[DFT-r2SCAN] Cd2Cu3Ga (P63/mmc) (remark: doubtful): density of states within about 0.4 eV of the Fermi energy = 0.184 states/eV per atom
[DFT-r2SCAN] orthorhombic Mg8Au3Bi2 (Cmmm, no. 65): density of states within about 0.4 eV of the Fermi energy = 0.246 states/eV per atom
[LAK] monoclinic Hf4Zr2CO2 (C2/m, no. 12): density of states within about 0.4 eV of the Fermi energy = 0.616 states/eV per atom
[DFT-r2SCAN] TiN (titanium mononitride), lutetium replacing titanium, 1 in 16: density of states within about 0.4 eV of the Fermi energy = 0.384 states/eV per atom
[DFT-PBEsol] trigonal Zr3W3Al2C4 (P-3m1, no. 164), neutral aluminum on the carbon site (site 1 of 2), 48-atom cell: density of states within about 0.4 eV of the Fermi energy = 0.372 states/eV per atom
[DFT-HSE06] trigonal La3Te2S (P-3m1, no. 164), neutral lanthanum vacancy defect (next to 6 Te), 24-atom cell: density of states within about 0.4 eV of the Fermi energy = 0.399 states/eV per atom
[DFT (LDA)] trigonal Au3Ag7Zn (P3, no. 143), neutral silver vacancy defect (next to 7 Ag, 2 Au and 2 Zn), 33-atom cell: density of states within about 0.4 eV of the Fermi energy = 0.257 states/eV per atom
[MS1] Hf2Ni4ZnAl (P-3m1), Fe substituting for Al, 1 in 4: density of states within about 0.4 eV of the Fermi energy = 0.563 states/eV per atom, spin polarization around the Fermi energy = -0.42 %, total magnetization of the cell = 2.752 μ_B, largest atomic spin magnetic moment = 2.751 μ_B
[mBEEF] tetragonal TaPt6Al (P4/mmm, no. 123): density of states within about 0.4 eV of the Fermi energy = 0.296 states/eV per atom
[DFT-r2SCAN] TiCoGe (P31m), Sb substituting for Ge (next to 6 Co and 3 Ti), 1 in 9 (remark: doubtful: the cell isn't fully relaxed): density of states within about 0.4 eV of the Fermi energy = 0.630 states/eV per atom, spin polarization around the Fermi energy = -6.61 %, total magnetization of the cell = 6.899 μ_B, largest atomic spin magnetic moment = 1.034 μ_B
[DFT-r2SCAN] rhombohedral Ta2NbMoC3 (R3m, no. 160), manganese replacing tantalum (3-fold site), 1 in 8: density of states within about 0.4 eV of the Fermi energy = 0.319 states/eV per atom, spin polarization around the Fermi energy = -1.46 %, total magnetization of the cell = 3.707 μ_B, largest atomic spin magnetic moment = 3.380 μ_B
[DFT-PBEsol] SrPt3Ga4 (P4/mmm), Ni substituting for Pt (5-fold site), 8.33% Ni: density of states within about 0.4 eV of the Fermi energy = 0.433 states/eV per atom
[DFT-HSE06] trigonal Sr9In3O2 (P-3m1, no. 164), calcium replacing strontium (12-fold site), 1 in 18: density of states within about 0.4 eV of the Fermi energy = 0.574 states/eV per atom
[DFT-PBEsol] orthorhombic Ag11CuSn3Sb (Pmm2, no. 25): density of states within about 0.4 eV of the Fermi energy = 0.261 states/eV per atom
[N12] tetragonal MgAg5Zn (P4/mmm, no. 123): density of states within about 0.4 eV of the Fermi energy = 0.309 states/eV per atom
[HSEsol] tetragonal RuRhPt2Al4 (P4mm, no. 99): density of states within about 0.4 eV of the Fermi energy = 0.204 states/eV per atom